{"formula": "bare W(110) surface", "case": "reaction OctPO3H2 → C8H18O3P* + H* (by C-H scission; OctPO3H2 = octylphosphonic acid), 1.48 nm² of surface per supercell", "xc": "RPBE//r2SCAN+rVV10", "remark": "not checked against measurements", "reaction energy before product desorption, relative to the separated reactants, with the surface annealed [eV]": -0.13}
{"formula": "the reaction SiCl4* → SiCl3* + Cl* on Si-terminated C54-TiSi2(111) precovered with 8.8 Si per nm²", "case": "1.36 nm² cell", "xc": "optB88-vdW//rev-vdW-DF2", "remark": "not checked against measurements", "ΔE of reaction with adsorbates at infinite separation [eV]": -0.58}